Simulation summary

compound & symmetry & functional & width of the Fermi-level window between the doping limits [eV] \\
\hline
rhombohedral Sb$_{2}$TeSe$_{2}$ & No. 166 & derived from HSE06, and from the study of doping limits (r2SCAN+rVV10, against HSE06's band edges) & 0.52 \\
tetragonal BeMg$_{3}$S$_{4}$ & No. 121 & derived from HSE06, and from the study of doping limits (r2SCAN, against HSE06's band edges) & 3.77 \\
monoclinic In$_{2}$ZnGeN$_{4}$ & No. 7 & derived from HSE06, and from the study of doping limits (r2SCAN+rVV10, against HSE06's band edges) & 1.63 \\
zinc-blende GaSb & F-43m & derived from HSE06, and from the study of doping limits (r2SCAN+rVV10, against HSE06's band edges) & 1.84 \\